Compound	Symmetry	System	Theory	Remark	Result
Ta2VMo3	P4/mmm	(110) surface, 8.9 Å film	r²SCAN+SOC	doubtful: it includes the strain energy of another functional's geometry	surface energy 2.81 J/m²
GeSi11	R3	As_{Ge} defect, substitution level 1/4	GGA-PBEsol	doubtful	substitution energy 0.35 eV
Fe2Pd5	C2/c	-	HISS	-	density of states within about 0.4 eV of the Fermi level 0.254 states/eV per atom; spin polarisation near the Fermi level -27.71 %; largest spin moment on one atom 3.602 μB
SrPtAuIn	R3m	neutral Pt-on-In antisite, 32-atom cell, from the pure elements	PET-OMat-S (machine-learned potential)	-	formation energy 0.37 eV
Sc2LiAgHf2Se8	Imm2	-	vdW-DF-cx	-	calculated band gap 0.60 eV
Ca2AgCu2(010) surface	C2/c	d_slab = 8.4 Å	HSEsol	-	calculated band gap 0.00 eV
Y2ScIn2(100) surface	P4/mbm	d_slab = 15.6 Å	LDA	-	work function 3.59 eV
Mo3S5Te	-	neutral V_{Mo} defect (next to 5 S and 1 Te) in a sheet, 27 atoms/cell	LDA	doubtful	work function 5.06 eV
HgZn2S3	R3	neutral Zn_{Hg} defect (site 1 of 2), pure-element reservoirs, 24-atom supercell	r²SCAN+SOC	-	formation energy -1.57 eV
In3AlP2As2	Fmm2	-	HSE	-	shear modulus (Hill average) 36.13 GPa; Young's modulus (Hill average) 92.09 GPa; Poisson's ratio (Hill average) 0.274; Vickers hardness (empirical estimate) 5.456 GPa; longitudinal speed of sound in a polycrystal 4.945 km/s; transverse speed of sound in a polycrystal 2.758 km/s
Nb2AsP	C2	neutral Nb vacancy (site 2 of 4), 36-atom cell, from the pure elements	rSCAN	doubtful: it includes the strain energy of another functional's geometry	formation energy 4.31 eV
NbPdGe	P-62m	neutral Pd_{Ge} defect (next to 6 Nb and 3 Pd), 27 atoms/cell	r²SCAN	-	density of states within about 0.4 eV of the Fermi level 0.663 states/eV per atom